Simulation summary

At the RPBE level, the point defect Sb(V) in CNNbV (No. 160) (25% Sb doping) shows a D(E) averaged from about 0.4 eV below to about 0.4 eV above EF of 0.433 states/eV per atom.